Computed values

RuAuZnSn intermetallic (space group F-43m); MACE-MPA-0 (machine-learned potential) (remark: doubtful: the cell is unstable against strain in DFT); second-order elastic constant C<sub>11</sub> 110.6 GPa; second-order elastic constant C<sub>12</sub> 137.0 GPa; second-order elastic constant C<sub>44</sub> 23.93 GPa
Au<sub>2</sub>AgNiIn<sub>2</sub> intermetallic (space group P-4m2); PET-OMat-S (machine-learned potential) (remark: doubtful: the cell is unstable against strain in DFT); second-order elastic constant C<sub>11</sub> 72.19 GPa; second-order elastic constant C<sub>12</sub> 83.32 GPa; second-order elastic constant C<sub>13</sub> 77.36 GPa; second-order elastic constant C<sub>33</sub> 95.53 GPa; second-order elastic constant C<sub>44</sub> 11.38 GPa
silver scandium manganese chloride (AgScMnCl<sub>6</sub>) (space group P312); MACE-MPA-0 (machine-learned potential); second-order elastic constant C<sub>11</sub> 61.20 GPa; second-order elastic constant C<sub>12</sub> 49.86 GPa; second-order elastic constant C<sub>13</sub> 17.89 GPa; second-order elastic constant C<sub>33</sub> 35.59 GPa; second-order elastic constant C<sub>44</sub> 1.92 GPa
ruthenium silver bismuth oxide (RuAgBi<sub>2</sub>O<sub>6</sub>) (space group R3); DFT-r2SCAN (remark: doubtful); second-order elastic constant C<sub>11</sub> 156.5 GPa; second-order elastic constant C<sub>12</sub> 151.4 GPa; second-order elastic constant C<sub>13</sub> 55.24 GPa; second-order elastic constant C<sub>33</sub> 71.91 GPa; second-order elastic constant C<sub>44</sub> 27.45 GPa
Sc<sub>2</sub>TmO<sub>4</sub>I (space group P4/mmm); SevenNet-l3i5 (machine-learned potential); second-order elastic constant C<sub>11</sub> 212.7 GPa; second-order elastic constant C<sub>12</sub> 91.43 GPa; second-order elastic constant C<sub>13</sub> 28.03 GPa; second-order elastic constant C<sub>33</sub> 96.65 GPa; second-order elastic constant C<sub>44</sub> -7.57 GPa
CsIF<sub>6</sub> (space group R-3m); SevenNet-0 (machine-learned potential); second-order elastic constant C<sub>11</sub> 9.15 GPa; second-order elastic constant C<sub>12</sub> 4.70 GPa; second-order elastic constant C<sub>13</sub> 1.68 GPa; second-order elastic constant C<sub>33</sub> 8.83 GPa; second-order elastic constant C<sub>44</sub> -0.10 GPa
NiAuIn<sub>2</sub> intermetallic (space group R3m); PET-OMat-S (machine-learned potential); second-order elastic constant C<sub>11</sub> 49.80 GPa; second-order elastic constant C<sub>12</sub> 55.78 GPa; second-order elastic constant C<sub>13</sub> 68.85 GPa; second-order elastic constant C<sub>33</sub> 107.7 GPa; second-order elastic constant C<sub>44</sub> 6.28 GPa
IrRhCdPb intermetallic (space group F-43m); PET-OMat-S (machine-learned potential); second-order elastic constant C<sub>11</sub> 119.6 GPa; second-order elastic constant C<sub>12</sub> 137.9 GPa; second-order elastic constant C<sub>44</sub> 52.39 GPa